First-principles data

Calculations on Sc_C in 3C-SiC (space group F4̄3m) (q = +3, Sc relaxed off-site to a vacancy–interstitial-like geometry, no electron–phonon scattering, defect density 1e20 cm⁻³, T = 300 K, relaxation time approximation) with PBEsol (partly with r2SCAN force constants) + T-matrix and Boltzmann transport (remark: the same calculation in r2SCAN missed its lab check on dopants that give free carriers; the defect's scattering is probably a little low; from a small supercell, whose images affect the defect strongly) yield a phonon frequency (below which 50% of the heat is carried) of 2.0 THz and a phonon mean free path (below which 50% of the heat is carried) of 580 nm.